First-principles data

Compound	Theory	Remark	Acid ionization constant (pK_a) at 25 °C
acid dissociation [In(OH)3(H2O)3] ⇌ [In(OH)4]⁻ + H⁺ + 2 H2O in water	r2SCAN-D4/SMD//B3LYP-D4 with no outer waters and a literature proton hydration energy	the same calculation in ωB97M-V/SMD missed its lab check; the method's mean absolute error on like measurements is 4.0 log units	8.7